{"compound": "FeNi9Cu2", "space_group": "P4/mmm", "method": "LDA", "net magnetization [Bohr magnetons per atom]": 0.61}
{"compound": "BaCr2O5", "space_group": "Pmmn", "method": "r2SCAN", "net magnetization [Bohr magnetons per atom]": 0.00}
{"compound": "Zn3PdGa3Sn2", "space_group": "P-62m", "method": "mBEEF", "remark": "doubtful: it includes the strain energy of another functional's geometry", "E_f [eV/atom]": -0.05}
{"compound": "Pd2AgCu3", "space_group": "I4/mmm", "system": "I4/mmm order with 67% unlike pairs", "method": "MACE-MPA-0 (machine-learned potential)", "bulk modulus B0 [GPa]": 129}
{"compound": "ordered MgS0.25Se0.75", "space_group": "Pmn2_1", "method": "PBEsol", "E_f [eV/atom]": -1.27}
{"compound": "HfTaSe4", "space_group": "P-3m1", "method": "HISS", "calculated band-gap energy [eV]": 0.00}
{"compound": "RuPt2Ni2Ga5", "space_group": "P4mm", "system": "at 4 GPa", "method": "r2SCAN", "cell volume per atom [Å³ per atom]": 13.1}
{"compound": "P2S3", "space_group": "P2_1/m", "method": "r²SCAN+D3(BJ)", "spectral reflectance at 589 nm [%]": 53.45, "refractive index at 589 nm": 3.616, "imaginary part of the refractive index at 589 nm": 3.125, "refractive index at 193 nm": 1.661, "imaginary part of the refractive index at 193 nm": 1.831}
{"compound": "Sc2VAsO8", "space_group": "I-4", "method": "r2SCAN", "strong-absorption onset (α = 10 μm⁻¹) [eV]": 3.214, "spectral reflectance at 589 nm [%]": 17.19, "refractive index at 589 nm": 2.417, "imaginary part of the refractive index at 589 nm": 0.000, "refractive index at 193 nm": 2.545, "imaginary part of the refractive index at 193 nm": 1.166}
{"compound": "Sc4RhLi2Ga", "space_group": "R-3m", "method": "MACE-MPA-0 (machine-learned potential)", "cell volume per atom [Å³ per atom]": 18.5}
{"compound": "Ba3LiMg4", "space_group": "P4/mmm", "method": "r2SCAN", "density of electronic states g(E) within roughly 0.2 eV on either side of the Fermi level [states/eV per atom]": 0.857}
{"compound": "Ti3Pd2NiGa2Al", "space_group": "Amm2", "method": "SevenNet-0 (machine-learned potential)", "remark": "doubtful: it relaxed to a cell whose proportions differ from the given one's by over 8%", "E_f [eV/atom]": -0.65}
{"compound": "V2CrFe9", "space_group": "P4/mmm", "method": "MACE-MPA-0 (machine-learned potential)", "remark": "doubtful: the cell is unstable against strain in DFT", "C11 [GPa]": 118.0, "C12 [GPa]": 138.2, "C13 [GPa]": 89.88, "C33 [GPa]": 109.0, "C44 [GPa]": 107.0}
{"compound": "CaLaY2Te4", "space_group": "Imma", "system": "Imma order with 46% unlike pairs", "method": "TM", "density of electronic states g(E) within roughly 0.4 eV on either side of the Fermi level [states/eV per atom]": 0.514, "ΔE relative to the P2/m configuration [meV/atom]": 0.017}
{"compound": "SnZn4Te5", "space_group": "R-3m", "method": "PET-OMAD-S (machine-learned potential)", "bulk modulus B0 [GPa]": 57}
{"compound": "GeBiTe3", "space_group": "R-3", "method": "r²SCAN+D3(BJ)", "cell volume per atom [Å³ per atom]": 33.8}
{"compound": "DyAgCu4", "space_group": "F-43m", "method": "HSE06", "remark": "doubtful: the cells may be in different spin or electronic states, so their differences needn't come from the stated change", "density of electronic states g(E) within roughly 0.2 eV on either side of the Fermi level [states/eV per atom]": 0.635, "spin polarization ratio near the Fermi energy [%]": -23.48, "maximum atom-resolved spin moment [μB]": 4.569}
{"compound": "Cs2KMoCl6", "space_group": "Fm-3m", "method": "PBEsol", "harmonic average of the effective mass of holes over crystal directions [m_0]": 2.903, "Hill-averaged shear modulus GH [GPa]": 8.64, "isotropic Young's modulus in the Voigt–Reuss–Hill (VRH) scheme [GPa]": 22.72, "C11 [GPa]": 48.83, "C12 [GPa]": 6.28, "C44 [GPa]": 4.23}
{"compound": "Hf2FeZn", "space_group": "P4/mmm", "method": "PBEsol+SOC", "net magnetization [Bohr magnetons per atom]": 0.10}
{"compound": "RhCo7", "space_group": "P-6m2", "method": "PBEsol", "cell volume per atom [Å³ per atom]": 10.9}
{"compound": "LuCuO2", "space_group": "R-3m", "system": "-0.8% uniaxial strain along [1-100]", "method": "r2SCAN", "cell volume per atom [Å³ per atom]": 14.5}
{"compound": "MgSc2Rh", "space_group": "P4/mmm", "method": "vdW-DF3-opt2", "cell volume per atom [Å³ per atom]": 19.7}
{"compound": "Cr3Ge", "space_group": "Pm-3n", "system": "+0.5% uniaxial strain along [111]", "experiment": "unstrained Cr3Ge (A15, Pm-3n): band gap 0 eV (a metal, no gap)", "method": "r2SCAN", "calculated band-gap energy [eV]": 0.00}
{"compound": "Mg2NaAlTe4", "space_group": "I-42m", "method": "HSE06", "cell volume per atom [Å³ per atom]": 34.0}